Computed values

Compound	Space group	System	Method	Remark	ν_res for phonon scattering [THz]
4H-carborundum	P6_3mc	point defect Ga_C, 4H, C(h) site, charge state +2, 3 unpaired electrons	PBEsol (partly with r2SCAN force constants) + T-matrix	not checked against measurements; the defect's scattering is probably a little low; a weak resonance can come from the cell's size; leaves out scattering by the defect's spin or reorientation; from a small supercell, whose images affect the defect strongly	3.8